Simulation summary

Within HSE06, A15 V3Ir (Pm-3n) (+3.6% biaxial strain in the (111) plane, other dimensions held) is found to have a density of states N(E) averaged over approximately E_F ± 0.2 eV of 0.356 states/eV per atom, an elastic strain energy of 61.35 meV per atom and a mean in-plane stress σ_∥ (positive = tensile) of 18.91 GPa.
Within r2SCAN+SOC, monoclinic TiNbC (Cm) is found to have an average volume per atom of 14 Å³/atom.
hexagonal CSi₃ (P6̄m2) (+2.25% (0001) biaxial strain) was studied in PET-OMat-S (machine-learned potential) (remark: without LO-TO splitting), where its highest optical phonon frequency at Γ equals 754 cm^-1.
Within PET-OMat-S+D3(BJ) (machine-learned potential), monoclinic La₄TeSe₃S₂ (Pm) is found to have a compression modulus of 30 GPa.
tetragonal CsPb₂F₅ (I4/mmm) (uniaxially strained by +1.6% along [100]) was studied in r2SCAN, where its lattice constant c equals 13.81 angstrom, its volumetric mass density equals 6.842 g/cm^3, its average nearest-neighbor distance equals 2.453 angstrom, its shortest Pb nearest-neighbour distance equals 2.313 angstrom, its longest Pb–neighbour distance in the first coordination sphere equals 2.428 angstrom and its mean transverse strain ε_trans equals -0.479 %.
monoclinic K₂InI₅ (C2) was studied in r2SCAN+D4, where its hole conductivity effective mass (directional harmonic mean) equals 1.675 m0.
orthorhombic SeO₃ (Pnna) was studied in HSE06, where its calculated smallest direct gap equals 2.813 eV.
monoclinic SrCa₅Se₆ (C2/m) was studied in HSE12+SOC, where its calculated smallest direct gap equals 3.915 eV and its hole conductivity effective mass (directional harmonic mean) equals 0.393 m0.
Mg2SiO4 (P-3m1) (-1.2% uniaxial strain along [1-100]) was studied in HSE06+BSE, where its refractive index at 589 nm including excitonic effects equals 1.752. As measured, unstrained Mg2SiO4 (forsterite) has a refractive index of 1.65 (at 589 nm, mean of principal indices).
cubic TiSiO₄ (F4̄3m) (+3% (001) biaxial strain) was studied in PBE0, where its calculated bandgap energy equals 6.3 eV.
Within N12-SX, rhombohedral GaAl₆Sb₄As₃ (R3m) is found to have a calculated smallest direct gap of 1.105 eV.
Within r2SCAN+D3(BJ), rhombohedral SrCdAsI (R3̄m) (+1% (0001) biaxial strain) is found to have an average volume per atom of 33 Å³/atom.
tetragonal La₂NbAsO₈ (I4̄m2) (-1% (100) biaxial strain) was studied in r2SCAN, where its static dielectric constant ε_0 equals 11.
tetragonal RbKLi₂Se₂ (P4mm) (+1.5% (110) biaxial strain) was studied in HSE06, where its calculated bandgap energy equals 3.2 eV.
Within LDA, tetragonal Al₅P₂AsN₂ (I4̄m2) (at 3 GPa) is found to have an average volume per atom of 15 Å³/atom.
Within EAM (force field), MgPt5 (Cmmm) (+0.75% uniaxial strain along [100]) is found to have an average volume per atom of 15 Å³/atom.
Within PBEsol, rhombohedral ScSbFe₂O₆ (R3) (constrained to the ScSbNi₂O₆ lattice) (remark: without LO-TO splitting) is found to have a highest optical phonon frequency at Γ of 597 cm^-1.
wurtzite GaN (P63mc) was studied in HSE06, where its calculated bandgap energy equals 3.2 eV. Measurements on GaN (P63mc) find a band gap of 3.44 eV (wurtzite, 300 K).
Within PET-OMAD-S (machine-learned potential), InP (+3.6% shear, axes [110] and [001]) is found to have an elastic strain energy of 4.502 meV per atom and a shear stress component of 1.552 GPa.
CaYAg2Ga4 (Amm2) was studied in r2SCAN, where its electron-phonon coupling constant λ equals 0.286 and its electron mean free path at room temperature equals 10.52 nm.
monoclinic ScSeF (C2/m) (+1.5% (001) biaxial strain) was studied in MACE-MPA-0+D3(BJ) (machine-learned potential), where its elastic strain energy equals 3.246 meV per atom and its mean in-plane stress σ_∥ (positive = tensile) equals 1.918 GPa.
Within rMS-RPBEl, triclinic MgBiSbF₁₂ (P1) (-1.5% (001) biaxial strain) is found to have a calculated bandgap energy of 3.3 eV.
Within optB88-vdW, monoclinic NbWMoC₃ (Cm) is found to have a density of states N(E) averaged over approximately E_F ± 0.2 eV of 0.487 states/eV per atom.
Within PBEsol, β-Nb₂C is found to have a formation energy of -0.6 eV atom⁻¹. In experiments on Nb2C (Co2N type), the formation enthalpy is -44.5 kcal/mol (298 K).